With PET-OMat-S (machine-learned potential), we obtain for Fe5PtCoNi3 [#99] a softest optical mode frequency at q = 0 (negative if unstable) of 58.66 cm⁻¹.
With r2SCAN meta-GGA, we obtain for RhPdIn2 [P4/mmm] (started as P4/mmm (form 1)) a ΔHf of -0.5 eV per atom.